Calculated properties

t-Hf0.5Zr0.5O2 (112) slab in vacuum (P42/nmc, 16 cation layers), 3.6 x 3.6 x 5.2 Å reference cell for hkl, interleaved Hf and Zr planes, uncovered surfaces / r²SCAN+rVV10 (remark: not checked against measurements; it may have no barrier to the lower form; only metastable) / interlayer spacing between cation layers 7 and 8 (numbered from the surface, averaged over both faces): 1.812 Å / interlayer spacing between cation layers 8 and 9 (numbered from the surface, averaged over both faces): 1.809 Å
vacuum-separated ZrO2 (101) slab containing 8 cation planes and constructed from the non-centrosymmetric orthorhombic structure (space group Pca2_1), P ∥ c, 2 H2O(ads) per face and 1 H⁺ transferred (+ face → − face) per 37 Å² cell / r²SCAN+rVV10 (remark: not checked against measurements) / interplanar spacing of cation planes 7 and 8, indexed from the surface the polarization points toward: 1.785 Å